DFT-r2SCAN gives a V_O–2F complex near the a-Al2O3/bixbyite In2O3(001) interface (1.9 Å into the amorphous Al2O3 from interface 1) (remark: one site in one model; shallow levels aren't counted) a thermodynamically stable charge state for all Fermi levels in the gap of bixbyite In2O3 of 0.00 e.